First-principles data

Task: estimate the PBE+D3 result for In2PI (R3m) (pressurized to 0.5 GPa).
Answer: calculated minimum direct band gap 1.154 eV

Q: What does hybrid DFT (HSE06) give for Cd4SSe2Te (P3m1) (+1.5% biaxial strain in the (0001) plane)?
A: The calculated minimum direct band gap is 0.967 eV.